Computed values

When La on Hf's site next to Nb on Hf's site in monoclinic HfO2 in P21/c (charge +1, spin 1/2, about C1 symmetry, nucleus: La with 7 O at 2.30 to 2.42 Å, part of the defect, 4.38 Å from the atom with the most spin) is calculated with r2SCAN on HSE06 geometries, the atomic spin population (Voronoi partitioning) is 0.025 electrons.
When Cl-doped InAs (F-43m, 6.25% of As sites substituted, 1.1×10²¹ cm⁻³) (periodic array of neutral dopants, at the undoped r2SCAN+rVV10 lattice, site symmetry mm2, no spin-orbit coupling) is calculated with LAK on r2SCAN geometries (remark: not checked against measurements), the calculated band gap Eg of the undoped host is 0.589 eV.